Simulation summary

Crystal, System, Theory, Remark, Result
substitutional nitrogen impurity (N_O) in an amorphous oxide of In and Zn in the atomic ratio 5:1, site-averaged value, HSE06 (relaxed in HSE06), "a learned potential made the glass; not checked against measurements, and a related check on crystals missed", donor ionization energy (0/+) 0.11 eV; (-/0) thermodynamic transition level below the conduction band edge 0.23 eV; (-/+) thermodynamic transition level above the valence band edge 1.81 eV; (0/+) thermodynamic transition level above the valence band edge 1.85 eV; acceptor ionization energy (-/0) 1.73 eV
"O_i defect in amorphous In-Ga-Zn oxide, cation ratio In:Ga:Zn = 1:3:6", "site that at defect charge 0 hosts a peroxo group, with two O–Zn bonds of 1.96 and 1.98 Å from one O and two of 2.01 and 2.07 Å from the other", HISS, "a learned potential made the glass; not checked against measurements, and a related check on crystals missed; a single hole may be bound too weakly; one site in one model", (2-/-) thermodynamic transition level below the conduction band edge 1.87 eV; (2-/-) thermodynamic transition level above the valence band edge 1.75 eV